- clean α-Al<sub>2</sub>O<sub>3</sub>(0001) surface, surface Al atom (bonded to H and 3 O; 0.6 Å above the adsorbate-free surface's top heavy atom) beside reacted trisilylamine (split into H8NSi3 (on Al and O) and H (on Al)), surface concentration Γ = 0.73 nm⁻²: r2SCAN ΔSCF on r2SCAN+rVV10 geometries (remark: its lab check passed, but had no case like this; other products may be lower) core-level Al 2p3/2 binding-energy shift (relative to the substrate's own line) -1.07 eV, initial-state part of the Al 2p3/2 shift (relative to the substrate's own line) -1.35 eV, final-state (screening) part of the Al 2p3/2 shift (relative to the substrate's own line) 0.28 eV